Formula, Space group, Case, Theory, Remark, Result
BaMnRhP2, I-4m2, -, AM05, -, DOS within ~0.2 eV of EF 0.512 states/eV per atom
CaCdSi, P4/nmm, -, PBEsol, -, DOS within ~0.2 eV of EF 0.223 states/eV per atom; isotropic shear modulus μ (Hill approximation) 35.82 GPa; VRH Young's modulus 89.01 GPa; elastic tensor component C11 112.7 GPa; elastic tensor component C12 22.95 GPa; elastic tensor component C13 34.88 GPa
C15 Co₂Zr, -, -, HSE06, -, DOS within ~0.2 eV of EF 0.869 states/eV per atom
GaGeLa₂Si₂, P6̄m2, using the La₂GaAl₂Ge cell parameters, MS1, -, DOS within ~0.2 eV of EF 0.594 states/eV per atom
NiSiZn, Pmmm, using the NiZnGa cell parameters, PBEsol, -, DOS within ~0.2 eV of EF 0.464 states/eV per atom; mean Fermi velocity ⟨vF⟩ 6.110 10⁵ m/s; max. atomic spin moment ms 0.000 μB
AlCaMgZn, F4̄3m, -, LAK, -, DOS within ~0.2 eV of EF 0.270 states/eV per atom; mean Fermi velocity ⟨vF⟩ 10.27 10⁵ m/s
NbPSi, P4/nmm, "[001], [110] shear strain component = +4.5%", vdW-DF-C09, -, DOS within ~0.2 eV of EF 0.189 states/eV per atom; strain energy 5.268 meV per atom; shearing stress (τ) 3.154 GPa
ReSeTe, P3m1, -, vdW-DF-cx, -, DOS within ~0.2 eV of EF 0.783 states/eV per atom; mean Fermi velocity ⟨vF⟩ 3.455 10⁵ m/s
Ba₂O₆YZr, C2/m, (001) in-plane biaxial strain of -1.2%, GAM, -, DOS within ~0.2 eV of EF 1.032 states/eV per atom; strain energy 3.128 meV per atom; half-trace of the in-plane stress tensor (compression negative) -2.242 GPa
GaIr₃Ti₂, P4/mmm, -, LDA, -, DOS within ~0.2 eV of EF 1.075 states/eV per atom
AlAu₆Pd, I4/mmm, using the MgPdAu₆ cell parameters, HSE06, -, DOS within ~0.2 eV of EF 0.259 states/eV per atom
CuHfZr₂, P4/mmm, "(001) in-plane biaxial strain of +1.6%, no out-of-plane cell relaxation", rMS-RPBEl, -, DOS within ~0.2 eV of EF 0.898 states/eV per atom; mean Fermi velocity ⟨vF⟩ 2.748 10⁵ m/s; strain energy 6.622 meV per atom; half-trace of the in-plane stress tensor (compression negative) 3.687 GPa
Cd₄Mo, Im3̄m, using the MoIn₄ cell parameters, WC, -, DOS within ~0.2 eV of EF 0.705 states/eV per atom; spin polarization near EF -44.99 %; max. atomic spin moment ms 1.696 μB
Mg₃S₄Sn, P4/mmm, "[100], [001] shear strain component = +1.8%", WC, -, DOS within ~0.2 eV of EF 0.022 states/eV per atom
CaNiZn₄, P6̄m2, using the CaNiCu₄ cell parameters, r²SCAN, -, DOS within ~0.2 eV of EF 0.442 states/eV per atom; free-carrier plasma energy averaged over all directions 5.772 eV; ωp (basal plane) 5.240 eV; c-axis Drude plasma frequency 6.710 eV; ⟨ρλ⟩ (orientational average) 10.82 10⁻¹⁶ Ω m²; ρλ perpendicular to the c-axis 12.90 10⁻¹⁶ Ω m²
Rh4Pt, I4/m, on the lattice of Rh4Ni, PBEsol, -, DOS within ~0.2 eV of EF 1.252 states/eV per atom
CaPRh, P6₃/mmc, -, r²SCAN, -, DOS within ~0.2 eV of EF 0.646 states/eV per atom; free-carrier plasma energy averaged over all directions 5.770 eV; ωp (basal plane) 6.859 eV; c-axis Drude plasma frequency 2.404 eV; ⟨ρλ⟩ (orientational average) 10.16 10⁻¹⁶ Ω m²; ρλ perpendicular to the c-axis 7.511 10⁻¹⁶ Ω m²
BaLa₂Mg₃, P4/mmm, -, HSE06, -, DOS within ~0.2 eV of EF 0.828 states/eV per atom
AsC₂SZr₄, P6̄m2, -, HSEsol, -, DOS within ~0.2 eV of EF 0.325 states/eV per atom
Ag₂SbTi, P4/mmm, -, MS-B86bl, -, DOS within ~0.2 eV of EF 0.523 states/eV per atom; mean Fermi velocity ⟨vF⟩ 4.171 10⁵ m/s
Se₄Te₂Zr₃, P3m1, -, rVV10, -, DOS within ~0.2 eV of EF 0.235 states/eV per atom; isotropic shear modulus μ (Hill approximation) 19.87 GPa; VRH Young's modulus 49.44 GPa; elastic tensor component C11 85.35 GPa; elastic tensor component C12 19.47 GPa; elastic tensor component C13 13.25 GPa
SnV₆W, Pm3̄, -, GAM, -, DOS within ~0.2 eV of EF 0.885 states/eV per atom
CoO₂Pt delafossite, -, pressure: 10 GPa, r²SCAN, -, DOS within ~0.2 eV of EF 0.125 states/eV per atom
AgAu₃Zr₂, P4mm, -, LDA, -, DOS within ~0.2 eV of EF 0.540 states/eV per atom
LaNi₂ScSn₂, P3̄m1, pressure: 2 GPa, r²SCAN, -, DOS within ~0.2 eV of EF 0.415 states/eV per atom
Au₂RhRu, I4̄m2, -, r²SCAN, -, DOS within ~0.2 eV of EF 1.347 states/eV per atom; mean Fermi velocity ⟨vF⟩ 2.339 10⁵ m/s
Zr6InAl, Pm-3, -, mBEEF, -, DOS within ~0.2 eV of EF 1.103 states/eV per atom
Al₃Ge₂RhZr₃, P6̄2m, -, r²SCAN, -, DOS within ~0.2 eV of EF 0.660 states/eV per atom
Si₆W₂Zr, C222, -, PBEsol, "doubtful: the average over energy may be far from the value at the Fermi level itself, and can even change the other way", DOS within ~0.2 eV of EF 0.277 states/eV per atom
C₄MoSi₂W, P3m1, uniaxial [0001] strain of +1%, PBEsol, -, DOS within ~0.2 eV of EF 0.408 states/eV per atom; strain energy 1.492 meV per atom; tension-positive uniaxial stress 4.142 GPa
AlAuCuGa, Cmme, using the IrCuGaAl cell parameters, r²SCAN, -, DOS within ~0.2 eV of EF 0.349 states/eV per atom
MoS3, Imma, -, r²SCAN+SOC, -, DOS within ~0.2 eV of EF 0.665 states/eV per atom